Simulation summary

W2O3 (R-3c) by r2SCAN+U → volume 11.7 A^3/atom
rhombohedral HfFe9Ge4Si2Bi (R3m) by r²SCAN → B0 137 GPa